Calculated properties

ordered Al0.5Ga0.5N [P3m1] by revPBE -> average volume per atom 11.4 Å^3/atom
Sc3Ni6Bi2Sb3 [Pmmn] by DFT (PBE) -> average volume per atom 18.2 Å^3/atom